Relaxed structures from a DFT study of atomic Ir adsorbed on Ir(100)

They can include metastable forms and reference structures, such as a clean host or a free molecule. Learned potentials proposed many of the starting structures, and made any amorphous part.

A slab (Ir81), relaxed in rev-vdW-DF2 with the first 48 atoms held:
81
Lattice="10.9144 0 0 0 10.9144 0 0 0 22.5" pbc="T T F"
Ir 0 0 6
Ir 2.729 0 6
Ir 5.457 0 6
Ir 8.186 0 6
Ir 0 2.729 6
Ir 2.729 2.729 6
Ir 5.457 2.729 6
Ir 8.186 2.729 6
Ir 0 5.457 6
Ir 2.729 5.457 6
Ir 5.457 5.457 6
Ir 8.186 5.457 6
Ir 0 8.186 6
Ir 2.729 8.186 6
Ir 5.457 8.186 6
Ir 8.186 8.186 6
Ir 1.364 1.364 7.929
Ir 4.093 1.364 7.929
Ir 6.822 1.364 7.929
Ir 9.55 1.364 7.929
Ir 1.364 4.093 7.929
Ir 4.093 4.093 7.929
Ir 6.822 4.093 7.929
Ir 9.55 4.093 7.929
Ir 1.364 6.822 7.929
Ir 4.093 6.822 7.929
Ir 6.822 6.822 7.929
Ir 9.55 6.822 7.929
Ir 1.364 9.55 7.929
Ir 4.093 9.55 7.929
Ir 6.822 9.55 7.929
Ir 9.55 9.55 7.929
Ir 0 0 9.859
Ir 2.729 0 9.859
Ir 5.457 0 9.859
Ir 8.186 0 9.859
Ir 0 2.729 9.859
Ir 2.729 2.729 9.859
Ir 5.457 2.729 9.859
Ir 8.186 2.729 9.859
Ir 0 5.457 9.859
Ir 2.729 5.457 9.859
Ir 5.457 5.457 9.859
Ir 8.186 5.457 9.859
Ir 0 8.186 9.859
Ir 2.729 8.186 9.859
Ir 5.457 8.186 9.859
Ir 8.186 8.186 9.859
Ir 1.362 1.365 11.811
Ir 4.092 1.365 11.819
Ir 6.823 1.365 11.811
Ir 9.55 1.365 11.816
Ir 1.368 4.097 11.822
Ir 4.093 4.09 11.822
Ir 6.817 4.098 11.822
Ir 9.55 4.091 11.81
Ir 1.36 6.822 11.82
Ir 4.092 6.822 11.817
Ir 6.824 6.822 11.822
Ir 9.549 6.823 11.819
Ir 1.367 9.547 11.822
Ir 6.817 9.547 11.822
Ir 4.093 9.555 11.82
Ir 9.549 9.553 11.81
Ir 2.722 0.004 13.637
Ir 5.465 0.005 13.638
Ir 8.19 0.003 13.638
Ir 10.911 0.003 13.638
Ir 2.722 2.724 13.638
Ir 5.465 2.723 13.638
Ir 8.19 2.725 13.638
Ir 10.912 2.724 13.638
Ir 8.191 5.449 13.638
Ir 10.91 5.449 13.638
Ir 8.191 8.193 13.638
Ir 10.91 8.193 13.638
Ir 2.704 5.435 13.706
Ir 5.481 5.434 13.705
Ir 2.705 8.209 13.706
Ir 5.48 8.21 13.705
Ir 4.092 6.822 15.324
